Simulation summary

Q: What does derived from the RPA on the volume (on r²SCAN's orbitals) give for CeTiGe (I4/mmm)?
A: The RPA mass density is 6.39 g/cm3.

Q: What does derived from the RPA on the volume (on r²SCAN's orbitals) give for YCu4Al2 (Cmmm)?
A: The RPA mass density is 5.92 g/cm3.

Q: What does derived from the RPA on the volume (on r²SCAN's orbitals) give for Mg$_{3}$(BO$_{3}$)(OH)$_{2}$F (Pm)?
A: The RPA mass density is 2.845 g/cm3.

Q: What does derived from the RPA on the volume (on PBEsol's orbitals) give for spinel sodium wolframate?
A: The RPA mass density is 5.19 g/cm3.

Task: estimate the derived from the RPA on the volume (on r²SCAN's orbitals) result for kurnakovite (MgB$_{3}$O$_{3}$(OH)$_{5}$·5H$_{2}$O).
Answer: RPA mass density 1.865 g/cm3
Experimentally, MgB3O3(OH)5·5H2O (P-1) has a density of 1.855 g/cm³ (kurnakovite, calculated from X-ray cell).

Q: What does derived from the RPA on the volume (on r²SCAN's orbitals) give for Rh$_{7}$In (Fm$\bar{3}$m)?
A: The RPA mass density is 12.03 g/cm3.

Q: What does derived from the RPA on the volume (on r²SCAN's orbitals) give for Heusler Cu2HfAl (Fm-3m)?
A: The RPA mass density is 9.39 g/cm3.

Task: estimate the derived from the RPA on the volume (on r²SCAN's orbitals) result for AgHg$_{2}$AlTe$_{4}$ (I$\bar{4}$2m).
Answer: RPA mass density 6.67 g/cm3

Q: What does derived from the RPA on the volume (on r²SCAN's orbitals) give for Ga$_{4}$SiO$_{8}$ (C2/m)?
A: The RPA mass density is 5.312 g/cm3.

Q: What does derived from the RPA on the volume (on r²SCAN's orbitals) give for Ti$_{6}$Ge$_{5}$ (Ibam)?
A: The RPA mass density is 6.187 g/cm3.

Q: What does derived from the RPA on the volume (on r²SCAN's orbitals) give for TiTaC2 (R-3m)?
A: The RPA mass density is 9.92 g/cm3.

Task: estimate the derived from the RPA on the volume (on r²SCAN's orbitals) result for β-zinc pyrovanadate.
Answer: RPA mass density 4.23 g/cm3

Q: What does derived from the RPA on the volume (on r²SCAN's orbitals) give for TaNiH$_{3}$ (Cmcm)?
A: The RPA mass density is 11.37 g/cm3.

Q: What does derived from the RPA on the volume (on r²SCAN's orbitals) give for CsLiZnTe$_{2}$ (I$\bar{4}$m2)?
A: The RPA mass density is 4.971 g/cm3.

Task: estimate the derived from the RPA on the volume (on r²SCAN's orbitals) result for Al$_{11}$O$_{15}$N (Cm).
Answer: RPA mass density 3.642 g/cm3

Q: What does derived from the RPA on the volume (on r²SCAN's orbitals) give for AlSiO$_{3}$ (P$\bar{3}$1m)?
A: The RPA mass density is 3.16 g/cm3.

Q: What does derived from the RPA on the volume (on r²SCAN's orbitals) give for Sr2Al2SiO7 (P21)?
A: The RPA mass density is 3.777 g/cm3.

Q: What does derived from the RPA on the volume (on r²SCAN's orbitals) give for stannite Cu$_{2}$CdSiTe$_{4}$ (I$\bar{4}$2m)?
A: The RPA mass density is 5.80 g/cm3.
In experiments on Cu2CdSiTe4 (I-42m), the density is 5.86 g/cm³ (stannite, 300 K, X-ray).

Q: What does derived from the RPA on the volume (on r²SCAN's orbitals) give for švenekite (monocalcium arsenate)?
A: The RPA mass density is 3.304 g/cm3.

Q: What does derived from the RPA on the volume (on r²SCAN's orbitals) give for MgAl10O16 (R3m)?
A: The RPA mass density is 3.599 g/cm3.

Q: What does derived from the RPA on the volume (on r²SCAN's orbitals) give for Ag$_{2}$InGaTe$_{4}$ (I$\bar{4}$)?
A: The RPA mass density is 5.94 g/cm3.

Task: estimate the derived from the RPA on the volume (on r²SCAN's orbitals) result for B2 ScAl.
Answer: RPA mass density 3.13 g/cm3

Task: estimate the derived from the RPA on the volume (on r²SCAN's orbitals) result for Hf$_{4}$CuSi$_{4}$ (C2/m).
Answer: RPA mass density 10.08 g/cm3

Task: estimate the derived from the RPA on the volume (on r²SCAN's orbitals) result for InAlO$_{3}$ (R3c).
Answer: RPA mass density 6.17 g/cm3